DFT results

rutile GeO2 [P42/mnm], V_Ge-Sb_Ge pair, charge -2, spin 1/2, about C1 symmetry, nucleus: Ge with 6 O at 1.87 to 1.94 Å, 3.27 Å from the atom with the most spin
functional: r²SCAN on HSE06 geometries
quadrupole coupling eQVzz/h of ⁷³Ge: 16.4 MHz
net spin on the atom (in its Voronoi cell): -0.001 electrons